Simulation summary

crystal, space group, functional, remark, volume [Å³ per atom]
ScHfCo₂, "P4/mmm, no. 123", r2SCAN meta-GGA, -, 15.7
ScIn3Ga4O12, C2/m, MACE-MPA-0 (machine-learned potential), -, 11.8
MgZn4Se4Te, Imm2, SevenNet-0 (machine-learned potential), -, 25.4
CaIrAu, Imma, HSE06 hybrid DFT, -, 19.4
HfZrVN₃, "Imm2, no. 44", SevenNet-l3i5 (machine-learned potential), -, 11.0
Ti₃Cu₄Si₂, "P-62m, no. 189", r2SCAN meta-GGA, -, 13.5
CaMgV4O10, Amm2, DFT (PBEsol), -, 13.3
MnFeGe, "Pmmn, no. 59", SevenNet-l3i5 (machine-learned potential), -, 12.9
CuAgZnBr₄, "P222, no. 16", PET-OMat-S+D3(BJ) (machine-learned potential), -, 26.9
V2MnRu3, P4/mmm, MACE-MPA-0 (machine-learned potential), not the ground state, 13.8
Zr₂CrN₃, "Immm, no. 71", DFT (PBEsol), -, 10.9
Ba₄CaAg, "P4/mmm, no. 123", DFT (PBEsol), -, 46.2
ordered Ta₀.₂₅Nb₀.₇₅P, "Cm, no. 8", PET-OMAD-S (machine-learned potential), -, 14.9
Co₂Ag₂Cu, "R3m, no. 160", SevenNet-l3i5 (machine-learned potential), -, 14.1
TiTa4NbGe3, R3, MS1, -, 17.6
Li₂SnF₆, "P4₂/mnm, no. 136", DFT (PBEsol), -, 11.4